DFT results

low-density a-InGaZnO₄ model with ρ = 5.53 g·cm⁻³, H atom (neighbours Zn at 1.65 Å (which has 3 O), In at 1.85 Å (4 O); nearest O at 2.74 and 2.88 Å) at interstitial H (charge -1; as H on metal; nearest metals Zn at 1.7 Å, In at 1.9 Å, Ga at 3.1 Å, Ga at 3.4 Å and Zn at 3.4 Å) / HSE06 on r2SCAN geometries (remark: such values missed their lab check, which had only other elements; a learned potential made the glass; usually not the lowest form at this charge) / ²H quadrupolar coupling constant (C_Q): 0.081 MHz / EFG asymmetry parameter η: 0.18